Calculated properties

According to r²SCAN, TiWB₃ in Cmcm, No. 63 (partner: Cu(001), face: (0 1 0)) has a work of adhesion to Cu(001) by r2SCAN of 3.51 J/m², a wetting ratio with Cu(001) by r2SCAN of 1.00 and an energy of the interface with Cu(001) by r2SCAN of 2.05 J/m².
At the r²SCAN level, MgPd₂ in I4/mmm, No. 139 (partner: Cu(001), face: (0 0 1)) shows a work of adhesion to Cu(001) by r2SCAN of 2.62 J/m².
According to r²SCAN, LaRuGeF in P4/nmm, No. 129 (partner: Cu(001), face: (0 0 1)) has a work of adhesion to Cu(001) by r2SCAN of 1.40 J/m².